Calculated properties

trigonal lithium hexafluorozirconate (11-20) surface, film 10.0 angstroms in thickness by GGA-PBEsol → electron affinity 2.3 eV
RuCo4Al5, (101) slab, ~11 Å thick ({510} of the parent cubic lattice), outermost Al replaced by Ge by r²SCAN → net moment 0.3 μB/atom
rubidium hexafluorobromate (11-20) surface (#166), film 3.9 angstroms in thickness by HSE06 → electron affinity 3.7 eV
Fe3RuP4 (#5) by GGA-PBEsol → longitudinal speed of sound in a polycrystal 6.747 km/s, transverse speed of sound in a polycrystal 3.215 km/s, elastic Debye temperature 473.4 K
KNaSn2Cl6 (R3), neutral Sn vacancy (6-fold site), 40-atom cell, from the pure elements by HSE06 (remark: doubtful: it includes the strain energy of another functional's geometry) → defect formation energy 1.9 eV
Ag4Zn8Ga (Pmm2) by HSE06 → energy of formation 0.0 eV/atom
K2P3 (#69), neutral P(i) center, periodic cell with 30 atoms by r²SCAN → net spin moment of the cell 1 μB, largest spin moment on one atom 0.133 μB
Y3AgIn5 (P31m), neutral In vacancy (9-fold site), 27-atom cell by r²SCAN → density of states within about 0.4 eV of the Fermi level 0.435 states/eV per atom
Ni2Cu (001) surface (#141), film 10.5 angstroms in thickness by HSE06 → density of states within about 0.2 eV of the Fermi level 0.236 states/eV per atom, largest spin moment on one atom 0.980 μB
hexagonal La2O3 (P-3m1), S substituting for O (6-fold site), 1 in 18 by HSE06 → lattice constant a 3.944 Å, lattice constant c 6.282 Å, mean distance from the doped site to its 6 nearest neighbours 2.902 Å, change in volume per atom 3.659 %
La6ZrO12 (#148), neutral Cu(i) center, pure-element reservoirs, 38-atom supercell by HSE06 (remark: doubtful: it includes the strain energy of another functional's geometry) → defect formation energy -4.7 eV
KFeAgF6 (#5), neutral V(F) center (site 3 of 3), periodic cell with 27 atoms by B3LYP (remark: doubtful: the cells may be in different spin or electronic states, so their differences needn't come from the stated change) → theoretical widest gap near the Fermi level 2.022 eV, theoretical gap between filled and empty levels 2.022 eV, net spin moment of the cell 15 μB